Calculated properties

face-centered cubic Al (110) deposited on cubic antiperovskite Ca₃PN (110)
functional: r²SCAN+rVV10
shortest interfacial contact distance: 1.88 angstrom
interface dipole potential step ΔV: 2.87 eV

TiSi₂ (021) [Cmcm] deposited on bixbyite Dy₂O₃ (110)
functional: r²SCAN+rVV10
shortest interfacial contact distance: 1.73 angstrom
interface dipole potential step ΔV: 2.89 eV

rhombohedral LiPb (011̄2) deposited on cubic KZnF₃ (110)
functional: r²SCAN+rVV10
shortest interfacial contact distance: 1.74 angstrom
interface dipole potential step ΔV: 0.222 eV

3C-Ag (111) deposited on orthorhombic BaZnF₄ (110), lattice match 3
functional: r²SCAN+rVV10
shortest interfacial contact distance: 2.45 angstrom
interface dipole potential step ΔV: -0.232 eV